Calculated properties

| Formula | Symmetry | Case | Method | Shear modulus of elasticity [GPa] | Young's modulus E [GPa] |
|---|---|---|---|---|---|
| MnRh2O4 | P2/m, monoclinic | - | r²SCAN+U | 59 | 157 |
| VO2 | I4/m | - | r2SCAN meta-GGA | 50 | 134 |
| La4BiPdSe3 | R3m, rhombohedral | - | r²SCAN+rVV10 | 28 | 75 |
| Ba2SrNi3O9 | R-3c | - | r²SCAN+U+rVV10 | 60 | 154 |
| high-pressure δ-vanadia | - | - | r²SCAN+rVV10 | 71 | 182 |
| MgGe | P4/mmm, tetragonal | - | r2SCAN meta-GGA | 15 | 43 |
| TlNbO2F2 | Pc | - | r2SCAN meta-GGA | 20 | 53 |
| SbAsTe2Se | R3m, rhombohedral | - | r²SCAN+rVV10 | 21 | 52 |
| Y2Ru | Fm-3m, cubic | treated as non-magnetic | r2SCAN meta-GGA | 16.1 | 45.1 |
| NdHf3S6 | C2/m | - | r²SCAN+rVV10 | 45 | 111 |
| Co4Rh2O9 | P-3c1, trigonal | - | r2SCAN meta-GGA | 143 | 364 |
| NaBa2C6S2 | P-3m1, trigonal | - | DFT (PBEsol) | 44 | 109 |
| FeNi8 | C2/m | - | r2SCAN meta-GGA | 106 | 273 |
| KCuSe4 | P213 | - | r2SCAN meta-GGA | 4 | 11 |
| Li4In7AlGe4Sb4 | P3m1 | - | r²SCAN+rVV10 | 28 | 70 |
| Ti3W2Zn | P4/mmm | - | r2SCAN meta-GGA | 41 | 114 |